Crystal; System; Theory; Remark; ⁶⁷Zn quadrupole coupling C_Q (eQV_zz/h) [MHz]
amorphous InGaZnO4 of low density (5.53 g/cm³); "Zn atom (bonded to 3 O; 3.16 Å from the defect) at an O vacancy holding one H (charge +1; as H on metal; the missing O was bonded to 1 Ga and 3 Zn; nearest metals Ga at 1.9 Å, Zn at 2.1 Å, Zn at 2.7 Å, Zn at 3.3 Å and Zn at 3.4 Å)"; HSE06 on r2SCAN geometries; "such values missed their lab check; a learned potential made the glass"; 47.5